Calculated properties

Formula	Case	Theory	Remark	Change in adsorption energy from the clean surface (positive if weaker) [eV]
MeCp-precovered Ru(0001) (1.9 ligands/nm²) with adsorbed (CH3)2NNH2	supercell area of 1.59 nm²	rev-vdW-DF2	this method missed its lab check on clean surfaces; the clean surface's cell may differ in width	0.53
SiH2I(ads) on Mo3Si(110) (Si-term., 3.7 N(CH3)2/nm² preadsorbed)	supercell area of 1.35 nm²	optB88-vdW//rev-vdW-DF2	the same calculation in rev-vdW-DF2 missed its lab check on clean surfaces; an adsorbed state may be short-lived; the search may have missed a lower arrangement of the layer	0.19
atomic H adsorbed on Al-terminated RuAl(100) precovered with 2.5 Me-amd per nm²	1.61 nm² cell, Me-amd: N,N'-dimethylacetamidinate	r2SCAN+rVV10//rev-vdW-DF2	the same calculation in rev-vdW-DF2 missed its lab check on clean surfaces; the clean surface's cell may differ in width	-0.23
ScCp2Cl adsorbed on Al/Sc-terminated Al3Sc(111) precovered with 15.3 Al per nm²	supercell area of 2.03 nm²	RPBE//rev-vdW-DF2	the same calculation in rev-vdW-DF2 missed its lab check on clean surfaces; the surface itself rearranges; the layer rearranges into a higher form than its reference, and a lower one may exist; it binds differently on the clean surface	-0.33
(CH3)2NNH2 adsorbed on the (111) face of iridium with an existing adlayer of 1.9 EtCp/nm²	supercell area of 1.61 nm²	r2SCAN+rVV10//rev-vdW-DF2	the same calculation in rev-vdW-DF2 missed its lab check on clean surfaces; the clean surface's cell may differ in width	0.75
Ni(CO)4/Si-terminated NiSi2(111) with an Ni precoverage of 15.6 nm⁻²	supercell area of 1.15 nm²	r2SCAN+rVV10//rev-vdW-DF2	the same calculation in rev-vdW-DF2 missed its lab check on clean surfaces; an adsorbed state may be short-lived; it may split as it lands; it binds differently on the clean surface	-1.09
CHOH adsorbed on Rh(111) precovered with 2.5 Me-amd per nm²	1.57 nm² cell, Me-amd: N,N'-dimethylacetamidinate	RPBE//rev-vdW-DF2	the same calculation in rev-vdW-DF2 missed its lab check on clean surfaces; the clean surface's cell may differ in width	0.08
SiH3SiH2SiH2 adsorbed on Si-terminated CoSi2(111) precovered with 2.7 Me-amd per nm²	1.49 nm² cell, Me-amd: N,N'-dimethylacetamidinate	rev-vdW-DF2	this method missed its lab check on clean surfaces; a pose with a barely broken bond is lower; an adsorbed state may be short-lived; the layer has a lower arrangement that the search missed; the clean surface was searched harder than the layer; the clean surface's cell may differ in width	0.15